Calculated properties

Formula & Space group & Theory & Band gap pressure coefficient [meV/GPa] & Theoretical bandgap volume deformation potential αV [eV] & Theoretical logarithmic volume derivative of the minimum direct bandgap [eV] & log-log slope of magnetic moment versus volume & B [GPa] \\
\hline
Mg1 Mn1 O7 P2 & P2_1/c & r2SCAN+U & -6.2 & 0.72 & 0.43 & 0.02 & 116 \\